Q: What does r²SCAN give for the Sc-Ga-Al compound ScGa3Al2 [Cmmm]?
A: The elastic tensor component C11 is 108 GPa, the elastic tensor component C12 is 67.3 GPa, the elastic tensor component C13 is 60.2 GPa, the elastic tensor component C22 is 120 GPa, the elastic tensor component C23 is 68.8 GPa and the elastic tensor component C33 is 122 GPa.

Q: What does r2SCAN+rVV10 give for sodium aluminum selenide (Na3AlSe3) [P2_1/c]?
A: The elastic tensor component C11 is 42.3 GPa, the elastic tensor component C12 is 14.4 GPa, the elastic tensor component C13 is 19.5 GPa, the elastic tensor component C22 is 41.9 GPa, the elastic tensor component C23 is 19.6 GPa and the elastic tensor component C33 is 42.9 GPa.

Q: What does r²SCAN give for molybdenum tetraphosphide (MoP4) [C2/c]?
A: The elastic tensor component C11 is 321 GPa, the elastic tensor component C12 is 110 GPa, the elastic tensor component C13 is 47.2 GPa, the elastic tensor component C22 is 301 GPa, the elastic tensor component C23 is 38.9 GPa and the elastic tensor component C33 is 294 GPa.

Q: What does r²SCAN give for W2ZnLa2Ba2O12 [R-3]?
A: The elastic tensor component C11 is 213 GPa, the elastic tensor component C12 is 94.2 GPa, the elastic tensor component C13 is 66.2 GPa, the elastic tensor component C33 is 162 GPa, the elastic tensor component C44 is 47.7 GPa and the elastic tensor component C14 is 13.9 GPa.